Simulation summary

LAK run on GeBi2SeTe3 (R3m) (remark: doubtful: it includes the strain energy of another functional's geometry) finished: formation energy per atom = -0.12 eV atom⁻¹
PET-MAD-S 1.6 (machine-learned potential) run on Ta2TiGe2Si4 (C222, orthorhombic) finished: formation energy per atom = -0.41 eV atom⁻¹
PBE run on cubic Laves phase LaAl2 (remark: doubtful: it includes the strain energy of another functional's geometry) finished: formation energy per atom = -0.50 eV atom⁻¹ [lab value: formation enthalpy = -151 kJ/mol (cubic, 298 K)]
LDA run on Cs2AgGaCl6 (P-3m1, trigonal) finished: formation energy per atom = -1.66 eV atom⁻¹